## β-MgCl₂
a fit to the RPA's screening (on r2SCAN's bands) results
inverse screening radius: 1.31 Å⁻¹

## NaYO2 in R-3m
a fit to the RPA's screening (on r2SCAN's bands) results
inverse screening radius: 1.37 Å⁻¹

## tetragonal BiOBr in P4/nmm
a fit to the RPA's screening (on r2SCAN's bands) results
inverse screening radius: 1.27 Å⁻¹

## triclinic Ag1 Cd1 In1 S3 in P1
a fit to the RPA's screening (on r2SCAN's bands) results
inverse screening radius: 1.22 Å⁻¹